crystal; system; theory; remark; electronic adsorption energy ΔE_ads, exothermic negative [eV]
pyridine adsorbed on amorphous SiO2 with 4.1 OH per nm²; coverage 0.69 per nm², intact; RPBE-D3//r2SCAN+rVV10; "the same calculation in r2SCAN+rVV10 missed its lab check; one small patch, and a learned potential made the glass; the surface is metastable, as it has a lower form"; -1.18